Computed values

rhombohedral Bi$_{3}$InIr$_{4}$O$_{14}$(10-17) surface (R-3m, #166) by r2SCAN => surface energy 1.37 J/m2